P-4m2 AlInP2(112) [zincblende (110)] on P-4m2 Ga2AsP(100) [zincblende (110)], fit 3; r2SCAN+rVV10 with dielectric-dependent hybrid r2SCAN band edges (remark: not checked against measurements); valence band discontinuity ΔE_v (positive if higher in AlInP₂) -0.47 eV; conduction band discontinuity ΔE_c (positive if higher in AlInP₂) 0.06 eV
P63mc GaN(10-10) on I4/mmm SrO2(001); r2SCAN+rVV10; ideal work of separation (W_sep) 0.82 J/m^2; shortest film–substrate distance 1.98 Å; interface dipole potential step ΔV 1.61 eV
amorphous Sr0.8Ta0.2O1.11N0.12 on Si; r2SCAN with hybrid band edges (remark: a learned potential made the glass; this method failed its lab check); ΔE_c (Sr₀.₈Ta₀.₂O₁.₁₁N₀.₁₂ relative to Si) 1.188 eV; ΔE_v (hole barrier) 2.258 eV
WS₂ monolayer on a Rh(111) electrode; r2SCAN+rVV10 with HSE06 band edges (remark: this method failed a lab check: a barrier's change between two contacts, against spectra); electron Schottky barrier 0.949 eV; hole Schottky barrier 1.118 eV
Cu(111)/Nb₂O₅(100) interface; r2SCAN+rVV10 with HSE06 band edges; electron Schottky barrier 0.36 eV
amorphous Ge0.6Zr0.4O2 on monolayer WS2; dielectric-dependent PBE0 (remark: a learned potential made the glass; this method failed its lab check); theoretical E_g (insulator) 6.335 eV
CuZn(110)/Y₂SiO₅(−111) interface; r2SCAN+rVV10 with HSE06 band edges; electron Schottky barrier 2.84 eV
ScIn3 on InP(001); DFT-r2SCAN; interfacial energy per unit area (γ_int) 0.14 J/m^2
MoRh₃/c-BN(001); r2SCAN with HSE06 band edges (remark: this method failed its lab check); electron Schottky barrier 3.66 eV; hole Schottky barrier 2.12 eV
Zr(0001)/TaO₂(100) junction; r2SCAN+rVV10; ideal work of separation (W_sep) 2.75 J/m^2; shortest film–substrate distance 1.99 Å; ΔΦ (Zr relative to TaO₂) 0.01 eV
Pb₃Ti in contact with amorphous ZrO₂; DFT-r2SCAN (remark: a learned potential made the glass; this method failed a lab check: effective work function on HfO₂); gate electrode EWF 3.842 eV
P63/mmc NiAs(10-10) on Ima2 Ca2Al2O5(010); r2SCAN+rVV10; shortest film–substrate distance 1.85 Å; interface dipole potential step ΔV 1.00 eV
Cmcm TiSi2(021) on P-3m1 HfS2(0001); r2SCAN+rVV10; shortest film–substrate distance 2.68 Å; interface dipole potential step ΔV -0.37 eV
YPd₃(100)/Mg₂SiO₄(101) Schottky contact; r2SCAN+rVV10 with HSE06 band edges (remark: this method failed a lab check: a barrier's change between two metals on one substrate); electron Schottky barrier 2.16 eV; hole Schottky barrier 4.62 eV
amorphous Ga₀.₅La₀.₅O₁.₀₉N₀.₂₇ on top of 4H-SiC; DFT-r2SCAN (remark: a learned potential made the glass); dielectric film density 5.726 g/cm³; insulator ε_∞ 4.220
Pd₂B/AlSb(001); DFT-r2SCAN; interfacial energy per unit area (γ_int) 0.12 J/m^2